First-principles data

At the HSE06 hybrid DFT level, Cu₂O(SeO₄) in C2/c shows a HSE06 mean altermagnetic band splitting of 0.075 eV. At the HSE06 hybrid DFT level, β-MnO₂ shows a HSE06 mean altermagnetic band splitting of 0.094 eV. At the a test of r2SCAN's magnetic order (no splitting calculated) level, SrSmCrRuO₆ in P2₁ shows a HSE06 mean altermagnetic band splitting of 0.000 eV. At the a test of r2SCAN+U's magnetic order (no splitting calculated) level, La₃MoO₆ in R3̄ (remark: not an altermagnet) shows a HSE06 mean altermagnetic band splitting of 0.000 eV.